Simulation summary

Task: estimate the r2SCAN+rVV10 result for a top Hf atom (originally bonded to 6 F; already out on the surface, 6.3 Å from its lattice site) carrying 1 acnac (the surface has 1 F fewer; acnac = 4-iminopent-2-en-2-olate) on fluorinated (-111) facet of m-HfO2 carrying 18.3 F per square nanometre (in a rebuilt form of the surface, 1.31 nm² cell) (remark: the surface has many rebuilt forms, and lower ones may exist; the surface is metastable, as it has a lower form).
Answer: atomic charge of Hf from Bader analysis 2.80 e, total Bader charge on the ligands -0.45 e, outward shift of the Hf atom -0.55 Å, shortest Hf-surface bond distance, d_min 2.12 Å and residual coordination number of the Hf atom to the surface 4

Task: estimate the HSE06 result for an adjacent Hf-on-Mo and O-on-S substitution pair in suspended monolayer 2H-MoS2 (remark: such sites, shapes and spins missed their lab check).
Answer: Hf Bader charge, charge state 0 2.10 e, distance from O to the nearest Mo atom, charge state q = 0 2.02 Å, O Bader charge, charge state 0 -1.16 e, net spin polarization N_↑ − N_↓ in the -1 charge state 1 Bohr magnetons, distance from Hf to the nearest O atom, charge state q = -1 2.06 Å and Hf Bader charge, charge state -1 2.08 e